Calculated properties

arsenic anhydride [P21/c, #14]
functional: hybrid DFT (HSE06)
calculated band gap: 3.3 eV

Bi2CuNi(01-11) surface [P-3m1, #164], NM calculation
functional: DFT (r2SCAN)
work function: 4.3 eV

LiInO2 [R-3m]
functional: DD-r²SCANH with spin-orbit coupling
excess of the least direct gap over the band gap by DD-r2SCANH: 0.14 eV

MoTiSb(001) surface [I4/mmm, #139]
functional: DFT (r2SCAN)
surface energy: 0.7 J/m2

HfCaN2 [R-3m, #166]
functional: DFT (r2SCAN)
formation energy: -1.8 eV/atom

Ga2BeO4 [Pnma, #62]
functional: DFT (r2SCAN)
magnetic moment: 0.0 μB/atom

Sc2W3N6 [P63/mcm]
functional: DFT (r2SCAN)
density: 10.15 g/cm³
cohesive energy: 6.83 eV/atom

FrDySe2 [R-3m]
functional: r²SCAN+rVV10
remark: 4f moments left out
magnetic moment: 0.0 μB/atom

Ca8Hf3GeO16 [P21/m]
functional: HSEsol
formation energy: -3.2 eV/atom

AlCoFe3Si3(01-12) surface [R3, #146]
functional: DFT (r2SCAN)
surface energy: 2.2 J/m2

zirconium silicon telluride [P4/nmm, #129]
functional: r²SCAN+rVV10
formation energy: -0.9 eV/atom

ordered AlSb0.75As0.25 [Pmn21, #31]
functional: r²SCAN+rVV10
density: 4.15 g/cm³
energy above competing phases: 19 meV/atom
cohesive energy: 3.61 eV/atom

Ta2Sc4C5 [C2/m, #12]
functional: DFT (r2SCAN)
volume: 13 Å³/atom

IrSr3O6 [P-31c, #163]
functional: DFT (r2SCAN)
calculated least direct gap: 1.18 eV

In5Pt2Hf4 [P2/m, #10]
functional: DFT (r2SCAN)
shear modulus: 54 GPa
Young's modulus: 139 GPa

LaBaH3O [P4/nmm, #129]
functional: r²SCAN+rVV10
density: 4.56 g/cm³
energy above competing phases: 57 meV/atom
cohesive energy: 4.22 eV/atom

AlZnHgCuTe4 [Pc, #7]
functional: r²SCAN+rVV10
density: 6.20 g/cm³
energy above competing phases: 4 meV/atom
cohesive energy: 2.91 eV/atom

In2Zr(114) surface [I41/amd, #141]
functional: DFT (r2SCAN)
work function: 4.2 eV

Co6B2As [Immm, #71]
functional: DFT (r2SCAN)
formation energy: -0.1 eV/atom

WPt3 [Cm]
functional: DFT (r2SCAN)
formation energy: -0.3 eV/atom

W3Ni2CaBa6O18 [P-3m1, #164]
functional: DFT (r2SCAN)
shear modulus: 60 GPa
Young's modulus: 154 GPa

ordered In0.5Al1.5Te3(10-10) surface [P31, #144]
functional: DFT (r2SCAN)
surface energy: 0.3 J/m2

MgZnO2 [Pmc21], atoms: as cut
functional: G₀W₀@r²SCAN
calculated band gap by G0W0: 4.74 eV
experiment: Mg0.5Zn0.5O (alloy): band gap = 4.5 eV (film, metastable solid solution)

Zr2YO5Cl(100) surface [P21/c, #14]
functional: DFT (PBEsol)
ionization potential: 6.5 eV

Be2CaTe2 [R-3m, #166]
functional: r²SCAN+rVV10
density: 4.42 g/cm³
energy above competing phases: 452 meV/atom
cohesive energy: 3.50 eV/atom
states at Fermi level: 0.07 per eV per atom

Fe2Mn4V5(11-20) surface [R-3m, #166]
functional: DFT (r2SCAN)
work function: 4.5 eV

AlCu4Ni7 [Pmmm, #47]
functional: DFT (r2SCAN)
bulk modulus: 196 GPa

Al2YSi2(0001) surface [P-3m1, #164]
functional: DFT (r2SCAN)
surface energy: 0.9 J/m2

Hg2Rh5Mg4(001) surface [I4/mmm, #139]
functional: DFT (r2SCAN)
work function: 4.2 eV

Zn5SeS4 [R3m]
functional: HSE06+D3
calculated least direct gap: 2.81 eV
calculated band gap with spin-orbit coupling: 2.68 eV
density: 4.48 g/cm³
energy above competing phases: 8 meV/atom

Cr2Si [I4/mcm, #140]
functional: DFT (r2SCAN)
formation energy: -0.1 eV/atom

AuNi3Ge4 [Pm, #6]
functional: DFT (r2SCAN)
shear modulus: 28 GPa
Young's modulus: 78 GPa